Computed values

- amorphous indium gallium zinc oxide with an atomic ratio of In:Ga:Zn = 1:3:6, O atom (bonded to 1 Ga and 2 Zn; 3.51 Å from the defect) at an O vacancy (charge 0; the missing O was bonded to 4 Zn; nearest metals Zn at 1.6 Å, Zn at 1.8 Å, Zn at 1.8 Å, Zn at 2.9 Å and Zn at 3.1 Å): LAK on r2SCAN geometries (remark: such values missed their lab check; a learned potential made the glass) oxygen-17 quadrupolar coupling C_Q -2.81 MHz
- a-InZnO (In:Zn = 1:2), O atom (bonded to 2 In and 3 Zn at 2.11 to 2.21 Å), sample 3, generated by quenching, no defect introduced: LAK on r2SCAN geometries (remark: such values missed their lab check; a learned potential made the glass) oxygen-17 quadrupolar coupling C_Q -1.66 MHz